Simulation summary

At the r2SCAN meta-GGA level, CdGeO3 in R-3c shows a heat of formation of -1.59 eV/atom.

According to SevenNet-0 (machine-learned potential), ordered Mg0.5Zn0.5ZrP2O8 in C2/m has a heat of formation of -2.57 eV/atom.

At the r2SCAN meta-GGA level, Mn3HgS2Se2 in R3m shows a heat of formation of -0.76 eV/atom.

According to DFT (PBEsol), Co3Ni7 in Amm2 has a heat of formation of 0.00 eV/atom.